Within r2SCAN meta-GGA, a Zn atom (bonded to 4 O; 3.18 Å from the defect) at interstitial H (charge -1; as H on metal; nearest metals In at 1.8 Å, In at 1.9 Å, In at 2.6 Å, Zn at 3.2 Å and In at 3.6 Å) in amorphous InGaZnO4 (cooled at 270 K/ps) (remark: not checked against measurements; a learned potential made the glass; usually not the lowest form at this charge; without the cell's charged background, about 0.2 eV higher per unit of positive charge; with the core hole its sign may differ) is found to have an initial-state ΔBE(Zn 1s) vs. the Zn mean in the defect-free film of 0.34 eV and an initial-state Zn 1s core-level binding energy shift relative to the same atom in the defect-free structure of -0.06 eV.